First-principles data

Formula & System & Theory & Remark & Vacuum level (VL) shift due to the adsorbate, referenced to the adsorbate-free surface [eV] \\
\hline
α-cristobalite SiO2(101) with 4.9 single silanols per nm² & adsorbed product of the step O-HfCl3* + iPrOH → O-HfCl2(OiPr)* + HCl (earlier: HfCl4 binds at O-H and loses Cl as HCl), coverage 0.61 per nm² & r²SCAN on r²SCAN+rVV10 geometries & the product may have lower forms & -0.04 \\